Within PBEsol on rescaled r2SCAN geometries, a Fᵢ center in titanium diboride in P6/mmm (lowest-energy site, F coordinated by 1 B and 3 Ti, relative to gas-phase F₂) (remark: not checked against measurements) is found to have a solution energy (without zero-point energy) of 3.83 eV and a solution energy (with zero-point energy from r2SCAN) of 3.90 eV.
Within optB86b-vdW, a parallel bilayer of Bi2Se3 in AbCaB AbCaB stacking (stacking listed bottom to top, anions in uppercase) (remark: not checked against measurements) is found to have an interlayer shear mode of rigid layers of 8.9 cm-1 and an interlayer breathing mode of rigid layers of 19.4 cm-1.
adsorbed O₂ on Ge(110):H with every surface Ge site bearing one H (coverage 0.74 per nm², reacted: split into OH (with H from the surface, on Ge) and O (on Ge), 1 O-O bond opened) was studied in rev-vdW-DF2//r2SCAN+rVV10 (remark: not checked against measurements; other products may be lower), where its reactive adsorption energy from the gas (negative if exothermic) equals -3.18 eV.
The 84 O atoms in In-Ga-Zn oxide (amorphous, 1:3:6 metal atomic ratio) (quenched, defect-free, sample ID 6) was studied in DFT (r2SCAN) (remark: not checked against measurements; a learned potential made the glass), where its standard deviation over atoms of the initial-state O 1s shift equals 0.38 eV, its lowest initial-state O 1s binding-energy shift (relative to their mean) equals -0.65 eV and its highest initial-state O 1s binding-energy shift (relative to their mean) equals 1.05 eV.